First-principles data

We ran r2SCAN on SrMgZn3 [I-4m2] and found that its ρ_calc is 4.696 g/cc, its mean nearest-neighbour (NN) spacing is 2.776 angstrom, its a-axis length is 4.311 angstrom, its lattice constant c is 11.72 angstrom and its d_avg (Zn site to first-shell neighbours) is 2.691 angstrom.
We ran HSE06 on YInSc2Al2N6 [Cm] and found that its ρ_calc is 5.405 g/cc, its mean nearest-neighbour (NN) spacing is 2.130 angstrom, its a-axis length is 10.42 angstrom, its unit-cell edge length b is 3.161 angstrom, its lattice constant c is 8.900 angstrom and its conventional unit-cell parameter β is 115.2 °.
When RhIn [P63/mmc] is calculated with r2SCAN, the ρ_calc is 9.505 g/cc, the mean nearest-neighbour (NN) spacing is 2.670 angstrom, the a-axis length is 3.739 angstrom, the lattice constant c is 6.284 angstrom and the ⟨dNN⟩ (Rh site, 8-fold coordination) is 2.788 angstrom.
When Zr6Ti4ZnAg [I4/mmm] is calculated with r2SCAN, the ρ_calc is 6.306 g/cc, the mean nearest-neighbour (NN) spacing is 3.016 angstrom, the a-axis length is 4.359 angstrom, the lattice constant c is 25.27 angstrom and the ⟨dNN⟩ (Zn site, 12-fold coordination) is 3.038 angstrom.
When Ta2CdCl6 [C2/m] is calculated with rVV10, the ρ_calc is 5.262 g/cc, the mean nearest-neighbour (NN) spacing is 2.546 angstrom, the a-axis length is 13.30 angstrom, the unit-cell edge length b is 3.220 angstrom, the lattice constant c is 10.13 angstrom and the conventional unit-cell parameter β is 91.12 °.
When Rb2KPdCl5F [Cm] is calculated with r2SCAN, the ρ_calc is 3.113 g/cc, the mean nearest-neighbour (NN) spacing is 2.477 angstrom, the a-axis length is 9.437 angstrom, the unit-cell edge length b is 11.10 angstrom, the lattice constant c is 6.756 angstrom and the conventional unit-cell parameter β is 129.4 °.
When Ba2SiO4 (barium orthosilicate) [I4/mmm] is calculated with r2SCAN, the ρ_calc is 6.222 g/cc, the mean nearest-neighbour (NN) spacing is 2.069 angstrom, the a-axis length is 3.882 angstrom, the lattice constant c is 12.98 angstrom and the ⟨dNN⟩ (Si site, 6-fold coordination) is 1.874 angstrom. In experiments on Ba2SiO4 (Pnma), the density is 5.48 g/cm³ (Eu2+-activated phosphor).
When Pb4SSe3 [P4/mmm] is calculated with r2SCAN, the ρ_calc is 7.913 g/cc, the mean nearest-neighbour (NN) spacing is 3.039 angstrom, the a-axis length is 4.330 angstrom, the lattice constant c is 12.29 angstrom and the ⟨dNN⟩ (Pb site, 6-fold coordination) is 3.065 angstrom.
When Y2Pt3AuAl2 [P3m1] is calculated with r2SCAN, the ρ_calc is 11.08 g/cc, the mean nearest-neighbour (NN) spacing is 2.697 angstrom, the a-axis length is 4.356 angstrom, the lattice constant c is 9.246 angstrom and the ⟨dNN⟩ (Au site, 11-fold coordination) is 2.910 angstrom.
When zinc-blende SiGe (+0.75% uniaxial deformation along [110]) is calculated with HSE06, the ρ_calc is 3.893 g/cc, the mean nearest-neighbour (NN) spacing is 2.404 angstrom, the distance from germanium to the closest atom in its first coordination shell is 2.404 angstrom, the longest Ge bond length in the first coordination shell is 2.411 angstrom and the ⟨ε⊥⟩ is -0.143 %.
When CaLa2O4 [Fd-3m] is calculated with r2SCAN, the ρ_calc is 4.862 g/cc, the mean nearest-neighbour (NN) spacing is 2.389 angstrom, the a-axis length is 10.14 angstrom and the ⟨dNN⟩ (La site, 6-fold coordination) is 2.441 angstrom.
We ran r2SCAN on Nb3CN2 [Ima2] and found that its ρ_calc is 7.527 g/cc, its mean nearest-neighbour (NN) spacing is 2.089 angstrom, its a-axis length is 5.856 angstrom, its unit-cell edge length b is 9.084 angstrom, its lattice constant c is 5.288 angstrom and its d_avg (Nb site to first-shell neighbours) is 2.162 angstrom.
We ran r2SCAN on CuRh2Al [Fm-3m] and found that its ρ_calc is 9.493 g/cc, its mean nearest-neighbour (NN) spacing is 2.563 angstrom, its a-axis length is 5.919 angstrom and its ⟨dNN⟩ (Cu site, 8-fold coordination) is 2.563 angstrom.
We ran HSE06 on ScGaN2 [P4mm] and found that its ρ_calc is 5.684 g/cc, its mean nearest-neighbour (NN) spacing is 2.095 angstrom, its a-axis length is 3.115 angstrom, its lattice constant c is 12.89 angstrom and its ⟨dNN⟩ (Ga site, 6-fold coordination) is 2.167 angstrom.
When HgZn3Se3Te [Pmm2] is calculated with HSE06, the ρ_calc is 6.059 g/cc, the mean nearest-neighbour (NN) spacing is 2.532 angstrom, the a-axis length is 4.189 angstrom, the unit-cell edge length b is 4.189 angstrom, the lattice constant c is 11.89 angstrom and the ⟨dNN⟩ (Hg site, 4-fold coordination) is 2.660 angstrom.
When YPt2Cu3 [Imm2] is calculated with r2SCAN, the ρ_calc is 11.73 g/cc, the mean nearest-neighbour (NN) spacing is 2.581 angstrom, the a-axis length is 4.814 angstrom, the unit-cell edge length b is 5.459 angstrom, the lattice constant c is 7.216 angstrom and the d_avg (Cu site to first-shell neighbours) is 2.819 angstrom.
We ran r2SCAN on HfPt [P21/m] and found that its ρ_calc is 16.63 g/cc, its mean nearest-neighbour (NN) spacing is 2.738 angstrom, its a-axis length is 3.383 angstrom, its unit-cell edge length b is 4.274 angstrom, its lattice constant c is 5.431 angstrom and its conventional unit-cell parameter β is 108.1 °.
We ran PBEsol on NbV2Au9 [P-3m1] and found that its ρ_calc is 16.08 g/cc, its mean nearest-neighbour (NN) spacing is 2.866 angstrom, its a-axis length is 5.757 angstrom, its lattice constant c is 7.079 angstrom, its mean separation ⟨d⟩ between vanadium and its 12 closest neighbors is 2.880 angstrom and its mean separation ⟨d⟩ between niobium and its 12 closest neighbors is 2.887 angstrom.
We ran PBEsol on Sr2Ir3Ag [R-3m] and found that its ρ_calc is 12.34 g/cc, its mean nearest-neighbour (NN) spacing is 2.869 angstrom, its a-axis length is 5.400 angstrom, its lattice constant c is 13.75 angstrom and its ⟨dNN⟩ (Ag site, 6-fold coordination) is 2.771 angstrom.
We ran HSE06 on CsNa2Sb [R-3m] and found that its ρ_calc is 3.181 g/cc, its mean nearest-neighbour (NN) spacing is 3.298 angstrom, its a-axis length is 5.360 angstrom, its lattice constant c is 18.92 angstrom and its ⟨dNN⟩ (Sb site, 6-fold coordination) is 3.150 angstrom.
When magnesium aluminate spinel (+1.6% uniaxial deformation along [110]) is calculated with r2SCAN, the ρ_calc is 3.559 g/cc, the mean nearest-neighbour (NN) spacing is 1.914 angstrom, the distance from aluminum to the closest atom in its first coordination shell is 1.908 angstrom, the longest Al bond length in the first coordination shell is 1.929 angstrom and the ⟨ε⊥⟩ is -0.427 %. Experimentally, unstrained MgAl2O4 (Fd-3m) has a density of 3.57 g/cm³.
When SrCdC2N4 [Cmcm] is calculated with r2SCAN, the ρ_calc is 3.603 g/cc, the mean nearest-neighbour (NN) spacing is 1.509 angstrom, the a-axis length is 3.788 angstrom, the unit-cell edge length b is 20.32 angstrom, the lattice constant c is 6.706 angstrom and the mean separation ⟨d⟩ between cadmium and its 4 closest neighbors is 2.207 angstrom.
We ran r2SCAN+D3(BJ) on InSnO3 [P-31m] and found that its ρ_calc is 5.505 g/cc, its mean nearest-neighbour (NN) spacing is 2.014 angstrom, its a-axis length is 5.466 angstrom, its lattice constant c is 6.564 angstrom and its ⟨dNN⟩ (O site, 3-fold coordination) is 2.098 angstrom.
We ran r2SCAN on Ge5Pb3C6 [Cm] and found that its ρ_calc is 7.314 g/cc, its mean nearest-neighbour (NN) spacing is 1.941 angstrom, its a-axis length is 30.55 angstrom, its unit-cell edge length b is 3.273 angstrom, its lattice constant c is 4.799 angstrom and its conventional unit-cell parameter β is 90.55 °.